According to GGA-PBEsol, Si–vacancy pair on the Mo sublattice in MoSi<sub>2</sub> (I4/mmm, #139) (remark: not checked against measurements; may not be converged with the cell's size) has an association energy for Mo vacancy and Si on Mo's site (> 0 is attractive) of 0.34 eV. According to rev-vdW-DF2, Si_Mo with an adjacent S vacancy in freestanding single-layer 2H-MoS<sub>2</sub> (remark: not checked against measurements) has an association energy for neutral defects (> 0 is attractive) of 1.78 eV.